Calculated properties

1. rutile-type rhodium dioxide: PBEsol V/N 10 A^3/atom
2. ZnMg2O3 in P-3m1, (10-10) face, 5.2 Å thick: HSE06 calculated bandgap 2.7 eV
3. AlInO3 in R3c, neutral H at an interstitial site (H_i), simulation box of 40 atoms: LDA calculated largest eigenvalue gap in the neighborhood of the Fermi level 2.045 eV, calculated occupied-unoccupied gap 0.000 eV
4. cubic silver oxide in Pn-3m, neutral Ag vacancy (V_Ag), 24-site supercell, μ_O at the O-rich limit: MACE-MPA-0 (machine-learned potential) E_f 0.0 eV
5. Zn5Mg2O7 in R3m, substitutional Ag impurity at the Zn site (Ag_Zn) (site 5 of 5), 1 out of 15: AM05 (remark: doubtful: the moment doesn't fit the electron count, so bands are partly filled on this k-mesh) total spin moment per cell 0.729 μ_B, maximum site-projected spin moment 0.188 μ_B
6. Mo2S3Te in P3m1, neutral Mo vacancy (V_Mo) (next to 3 S and 3 Te), simulation box of 24 atoms: rev-vdW-DF2 mean radial shift ⟨Δr⟩ of the defect's first neighbours (negative if inward) -0.056 Å, maximum host-atom displacement Δr_max 0.153 Å
7. PdCoGe in P4/nmm, (100) face, 5.4 Å thick: PBEsol surface energy σ 1.9 J/m^2
8. Ga2Zn2Ba in P4/nmm: PET-OMat-S (machine-learned potential) ΔH_f -0.3 eV/atom